Computed values

crystal  system  method  remark  Hf 4f7/2 binding energy (referenced to the vacuum level of the adsorbate-free surface, calibrated to one measured line) [eV]
a-HfO₂ with OH coverage of 6.7 nm⁻²  surface Hf atom (bonded to 6 O, and to N of the adsorbate; 2.9 Å below the adsorbate-free surface's top heavy atom) beside intact adsorbed Mo(NMe2)4, coverage 0.84 per nm²  r²SCAN ΔSCF on r²SCAN+rVV10 geometries  its lab check passed, but had no case like this; one small patch, and a learned potential made the glass; a lower magnetic state wasn't used; its calibration, in a metal, may not carry over; at best metastable, as a reacted form is lower; less sure, as electrons probably drifted into a level that the hole pulls down; less sure for a transition metal in a compound  20.74